Computed values

compound, space group, theory, lowest zone-centre optic mode frequency (negative when imaginary) [1/cm]
In4 N1 P2 Sb1, P3m1, HSE, 32.22